Calculated properties

- amorphous HfF4 (a-HfF4), ligand transfer F* + AlH(CH3)2 → H* + AlF(CH3)2, which hands H to a top Hf atom (originally bonded to 6 F), 1.39 nm² cell: r2SCAN+rVV10 (remark: one site of one small amorphous model) H-Hf distance at the transition state (a bond that the reaction forms) 1.87 Å, Al-F distance at the transition state (a bond that the reaction forms) 2.28 Å, Al-H distance at the transition state (a bond that the reaction breaks) 2.07 Å, F-Hf distance at the transition state (a bond that the reaction breaks) 1.96 Å, lower bound on the transition state's imaginary frequency 166 cm-1